| compound | space group | system | method | remark | defect formation energy [eV] |
|---|---|---|---|---|---|
| Lu4AlNbO10 | Cc | neutral O vacancy (site 4 of 10), 32-atom cell, from the pure elements | BLYP | doubtful: it includes the strain energy of another functional's geometry | 6.2 |
| In3PAsSb | P3m1 | neutral P-on-As antisite, 24-atom cell, from the pure elements | PBEsol | doubtful | 0.1 |
| ZnCdSe2 | R3m | neutral interstitial Cd (Cd(i)), 28 atoms per supercell, pure elements as reference | r²SCAN | - | 2.3 |
| Ti3NbHf2C6 | C2/m | neutral Ti vacancy (VTi) (site 2 of 2), 24 atoms per supercell, pure elements as reference | PET-OMAD-S (machine-learned potential) | - | 8.8 |
| PbMgO2 | P4/nmm | neutral Pb vacancy (VPb), 32 atoms per supercell, pure elements as reference | PET-OMat-S (machine-learned potential) | - | 4.3 |
| Ti2LiO4 | I41/amd | neutral Ti vacancy (VTi), 28 atoms per supercell, pure elements as reference | PBEsol | - | 3.5 |
| CoTiGe2Si2 | R3m | neutral Co on the Ti site (CoTi), 24 atoms per supercell, pure elements as reference | RPBE | doubtful: it includes the strain energy of another functional's geometry | 1.6 |
| AlYSi | Cmcm | neutral Y on the Al site (YAl), 36 atoms per supercell, pure elements as reference | PBEsol | doubtful: it includes the strain energy of another functional's geometry | 0.9 |
| Mo2WSi6 | C222 | neutral W vacancy (VW), 36 atoms per supercell, pure elements as reference | PBE | doubtful: it includes the strain energy of another functional's geometry | 2.3 |
| Ga4P2AsSb | R3m | neutral Ga vacancy (VGa) (next to 3 P and 1 Sb), 32 atoms per supercell, pure elements as reference | LDA | doubtful: it includes the strain energy of another functional's geometry | 3.2 |
| Sn2Si4C5Ge | Cm | neutral interstitial C (C(i)), 36 atoms per supercell, pure elements as reference | r²SCAN | - | 3.7 |
| Cd2PbSeTe2 | Cm | neutral Te vacancy (VTe) (site 4 of 4), 36 atoms per supercell, pure elements as reference | rVV10 | doubtful: it includes the strain energy of another functional's geometry | 1.5 |